Computed values

Within DFT-HSE06, Mg2Ir3Zn6 (space group C2/m) (remark: doubtful: it includes the strain energy of another functional's geometry) is found to have a heat of formation of -0.29 eV atom⁻¹.
ordered Ba0.5Sr1.5Zn (space group P4mm) was studied in DFT-PBEsol, where its heat of formation equals -0.12 eV atom⁻¹.
Within DFT-PBEsol, TaAg8 (space group I4/mmm) is found to have a heat of formation of 0.23 eV atom⁻¹.
Sc3Ru2Ga (space group P4/mmm) was studied in N12 (remark: doubtful: it includes the strain energy of another functional's geometry), where its heat of formation equals -0.61 eV atom⁻¹.
Within SOGGA, Pd3InSn2 (space group Cmcm) (remark: doubtful: it includes the strain energy of another functional's geometry) is found to have a heat of formation of -0.51 eV atom⁻¹.
Zr3S3Se2Te (space group P3m1) was studied in r2SCAN+SOC (remark: doubtful: it includes the strain energy of another functional's geometry), where its heat of formation equals -1.60 eV atom⁻¹.
Within DFT-PBEsol, Cd2SiGeP3As (space group P1) is found to have a heat of formation of -0.12 eV atom⁻¹.
Within WC, MgHfTiO5 (space group Cmc2_1) (remark: doubtful: it includes the strain energy of another functional's geometry) is found to have a heat of formation of -3.30 eV atom⁻¹.
Within PET-OMAD-S (machine-learned potential), Y2GeSb (space group Cmcm) is found to have a heat of formation of -1.03 eV atom⁻¹.
Within MACE-MPA-0 (machine-learned potential), Hf2Nb2Se3STe4 (space group P1) (remark: doubtful: it includes the strain energy of another functional's geometry) is found to have a heat of formation of -0.87 eV atom⁻¹.
Within DFT-r2SCAN, an isolated sheet of HgPtCl6 (space group C2/m) (1 monolayer) (remark: doubtful: it includes the strain energy of another functional's geometry) is found to have a heat of formation of -0.60 eV atom⁻¹.
Within rVV10, a sheet of NaSnBr3 (space group Cmc21) (1 layer) is found to have a heat of formation of -1.30 eV atom⁻¹.
In experiments on NbNi3 (δ), the formation enthalpy is -130 kJ/mol. NbNi3 (space group P6_3/mmc) was studied in DFT (LDA) (remark: doubtful: it includes the strain energy of another functional's geometry), where its heat of formation equals -0.32 eV atom⁻¹.
YTiPt (space group P-62m) was studied in DFT-HSE06 (remark: doubtful: it includes the strain energy of another functional's geometry), where its heat of formation equals -0.90 eV atom⁻¹.
Li6Ac2As3P (space group Cm) was studied in DFT-HSE06, where its heat of formation equals -1.13 eV atom⁻¹.
In the lab, AuIn (phase not stated) shows a formation enthalpy of -10.8 kcal/mol, or -0.234 eV/atom (298.15 K). AuIn (space group P63/mmc) was studied in OFR2 (remark: doubtful: it includes the strain energy of another functional's geometry), where its heat of formation equals -0.26 eV atom⁻¹.
Ca4Ag3Bi (space group R-3m) was studied in DFT (LDA) (remark: doubtful: it includes the strain energy of another functional's geometry), where its heat of formation equals -0.46 eV atom⁻¹.
ZrNb2WN4 (space group P3m1) was studied in DFT-HSE06 (remark: doubtful: it includes the strain energy of another functional's geometry), where its heat of formation equals -1.03 eV atom⁻¹.
K2HfH6 (space group P-62m) was studied in DFT-HSE06, where its heat of formation equals -0.39 eV atom⁻¹.
Within DFT-PBEsol, Cs2ThH2S4 (space group P-1) is found to have a heat of formation of -1.22 eV atom⁻¹.
Measurements on TiAl3 (γ, I4/mmm) find a formation enthalpy of -142.3 kJ/mol. cubic titanium trialuminide was studied in DFT (LDA) (remark: doubtful: it includes the strain energy of another functional's geometry), where its heat of formation equals -0.40 eV atom⁻¹.
Ba3Ca3As4P2 (space group R32) was studied in optB88-vdW (remark: doubtful: it includes the strain energy of another functional's geometry), where its heat of formation equals -1.17 eV atom⁻¹.
Within DFT-r2SCAN, La2Pd6Al (space group P-3m1) is found to have a heat of formation of -0.89 eV atom⁻¹.
TiAgAuGa (space group P4/nmm) was studied in DFT-r2SCAN, where its heat of formation equals -0.15 eV atom⁻¹.